DFT results

| compound | space group | method | remark | enthalpy of formation [eV atom⁻¹] | experiment |
|---|---|---|---|---|---|
| Pd9NiSn2 | P4/mmm, tetragonal | r²SCAN-L | not the ground state; doubtful: it includes the strain energy of another functional's geometry | -0.26 | - |
| Hf2Ta2NbC5 | I4/mmm, tetragonal | r²SCAN+D3(BJ)-ATM | - | -0.91 | - |
| Cs2Sr4BiSbO10 | C2/m, monoclinic | HSE | - | -2.08 | - |
| NbPd2Al3 | P4/mmm | WC | doubtful: it includes the strain energy of another functional's geometry | -0.69 | - |
| HfTe2Cl2 | C2/m, monoclinic | r²SCAN | doubtful: it includes the strain energy of another functional's geometry | -1.25 | - |
| copper gallium ditelluride (CuGaTe2) | P3m1, trigonal | PET-OMat-S (machine-learned potential) | - | -0.23 | CuGaTe2 (I-42d): formation enthalpy = -168.2 kJ/mol, or -0.4358 eV/atom |
| TiV2Mn | Immm, orthorhombic | HSE | doubtful: it includes the strain energy of another functional's geometry | 0.21 | - |
| Hf4C2SbAs | P-6m2, hexagonal | GGA-PBEsol | - | -0.94 | - |